Calculations on tetragonal SrSiSO2 in P4/mmm with SevenNet-l3i5 (machine-learned potential) yield an atomic volume of 13.5 Å^3/atom.

Calculations on Cl substituting for Te (site 1 of 5) in Hf3ZrSe3Te5 in P3m1 (1 in 20) with rVV10 yield a substitutional energy of -1.33 eV.

Calculations on the (11-20) surface of Ta4CN3 in P-6m2 (7.4 Å film) with HSE06 hybrid DFT yield a calculated VBM–CBM gap of 0.00 eV.

Calculations on BaIn4Bi2 in P42/mnm with GGA-PBEsol yield a density of states N(E) averaged over approximately E_F ± 0.4 eV of 0.482 states/eV per atom.

Calculations on cubic CoCuAl in F-43m with r2SCAN meta-GGA yield a density of states N(E) averaged over approximately E_F ± 0.4 eV of 1.067 states/eV per atom.

Calculations on tetragonal ZrInN2 in P4/nmm with BEEF-vdW yield a density of states N(E) averaged over approximately E_F ± 0.4 eV of 0.186 states/eV per atom.

With optB88-vdW, we obtain for Ga replacing Pb (Ga_{Pb}) (next to 4 S and 2 Se) in monoclinic PbSnSSe in P2/m (1/8 substitution) a calculated E_LUMO − E_HOMO of 0.000 eV.

Calculations on monoclinic Ca2AgAu3Ge2S8 in P2 with GGA-PBEsol yield a harmonic mean of the directional hole effective masses of 0.497 m0.

Calculations on P substituting for Te (site 4 of 4) in Sn4AsTe7 in P-3m1 (1 in 21) with r2SCAN meta-GGA yield a density of states N(E) averaged over approximately E_F ± 0.4 eV of 0.428 states/eV per atom.

Calculations on Se replacing P (Se_{P}) in tetragonal Ca2Ni4PAs3 in P-4m2 (1/4 substitution) with r2SCAN meta-GGA yield a substitutional energy of 0.30 eV.

Calculations on Sn replacing Pb (Sn_{Pb}) (8-fold site) in orthorhombic PbZrO3 in Pbam (1/8 substitution) with DFT-LDA (remark: doubtful: it includes the strain energy of another functional's geometry) yield a substitutional energy of 0.16 eV.

With BEEF-vdW, we obtain for Sb replacing S (Sb_{S}) (site 1 of 2) in a sheet of ZrS2Br2 (dopant: Sb, 8.33%) a net spin magnetisation per cell of 1 Bohr magnetons and a maximum local spin moment of 0.192 Bohr magnetons.

With rVV10, we obtain for BiSb2GaTe6 in P1 a calculated minimum direct energy gap of 0.579 eV.

With r2SCAN+D3(BJ), we obtain for SnSiS2Te2 in P21 an atomic volume of 31.8 Å^3/atom.

Calculations on the (10-10) face of hexagonal Zr3CuAl3Si2 in P-62m (5.8 Å thick film) with r2SCAN meta-GGA yield a surface energy σ of 1.79 J/m^2.

Calculations on Ge replacing Sn (Ge_{Sn}) in cubic Rh7Sn in Fm-3m (1/4 substitution) with HSE06 hybrid DFT yield a substitutional energy of -0.16 eV.

Calculations on a neutral Nb-on-vanadium antisite defect (Nb_{V}) in tetragonal NbV2Ga2 in P4/mbm (relative to the pure elements, supercell of 30 atoms) with SOGGA11 (remark: doubtful: it includes the strain energy of another functional's geometry) yield an energy of formation of 0.02 eV.

Calculations on Bi replacing Ge (Bi_{Ge}) in monoclinic La3Al4Ge2 in C2/m (1/6 substitution) with r2SCAN meta-GGA yield a density of states N(E) averaged over approximately E_F ± 0.4 eV of 0.338 states/eV per atom.

With GGA-PBEsol, we obtain for hexagonal Y3MnAl3Si2 in P-62m a density of states N(E) averaged over approximately E_F ± 0.4 eV of 0.518 states/eV per atom, a spin polarization ratio near the Fermi energy of -44.01 %, a maximum local spin moment of 2.114 Bohr magnetons, an E_MAE (easy axis > 0) of -0.032 meV atom⁻¹, a MAE per unit volume (positive for easy-axis anisotropy) of -0.273 MJ/m³ and an orbital magnetic moment μ_L of the most magnetic species of 0.041 Bohr magnetons.

Calculations on InSnAu4Sb2Bi4 in Pm with optB88-vdW (remark: doubtful: it includes the strain energy of another functional's geometry) yield an energy relative to the composition-weighted average of InAu2SbBi2 and SnAu2SbBi2 in their R3m forms of 1.347 meV atom⁻¹.

Calculations on triclinic NbSn2S5Se in P1 with r2SCAN+D3(BJ) yield a density of states N(E) averaged over approximately E_F ± 0.4 eV of 0.240 states/eV per atom.

With HSE12, we obtain for Pb replacing Ag (Pb_{Ag}) (site 3 of 4) in triclinic Pt3Ag2 in P1 (1/12 substitution) a density of states N(E) averaged over approximately E_F ± 0.4 eV of 0.438 states/eV per atom.

With r2SCAN meta-GGA, we obtain for Zr replacing Co (Zr_{Co}) in L12 TaCo3 in Pm-3m (1/24 substitution) a density of states N(E) averaged over approximately E_F ± 0.4 eV of 0.818 states/eV per atom.

With HISS, we obtain for a 2D form of ZrTi3Se8 a valence band maximum below the vacuum level of 5.95 eV.

With r2SCAN meta-GGA, we obtain for a neutral Ga-on-Bi antisite defect (Ga_{Bi}) in orthorhombic SrGaBi in Pnma (24-atom supercell) an average outward movement of the atoms coordinating the defect site of -0.127 angstrom and a maximum host-atom displacement of 0.409 angstrom.

Calculations on monoclinic Cs3Li2Br5 in Cm with GW (G0W0 from r2SCAN) yield a calculated largest energy gap near the Fermi level of 6.699 eV and a calculated E_LUMO − E_HOMO of 6.699 eV.

With WC, we obtain for orthorhombic Cu10Hg4AlGa in Cmmm a calculated VBM–CBM gap of 0.00 eV.

Calculations on tetragonal SrMg4 in I4/m with HISS yield a calculated VBM–CBM gap of 0.00 eV.

With HISS, we obtain for orthorhombic Zr5Zn2Sn in Fmmm a density of states N(E) averaged over approximately E_F ± 0.4 eV of 1.043 states/eV per atom.

With HLE17, we obtain for triclinic Mn2FePtNi4 in P-1 a density of states N(E) averaged over approximately E_F ± 0.4 eV of 0.658 states/eV per atom, a spin polarization ratio near the Fermi energy of -58.44 % and a maximum local spin moment of 3.916 Bohr magnetons.

Calculations on a 2D form of monoclinic PtS2Cl2 in C2/m (3-layer) with rVV10 yield an energy of cleavage of 0.37 J/m^2.

Calculations on a neutral Y-on-Pd antisite defect (Y_{Pd}) (next to 3 Tl and 6 Y) in trigonal YPdTl in P31m (27-atom supercell) with HSEsol yield a density of states N(E) averaged over approximately E_F ± 0.4 eV of 0.474 states/eV per atom.